DFT results

amorphous In-Zn mixed oxide with a molar In-to-Zn ratio of 2:1, O atom (bonded to 3 In; 3.18 Å from the defect) at interstitial H (charge +1; as a hydroxyl; nearest metals Zn at 2.3 Å, In at 2.6 Å, In at 2.7 Å, In at 2.7 Å and In at 2.8 Å) by LAK on r2SCAN geometries (remark: such values missed their lab check; a learned potential made the glass; the structure isn't a minimum in HSE06) → quadrupole coupling C_Q of ¹⁷O 3.16 MHz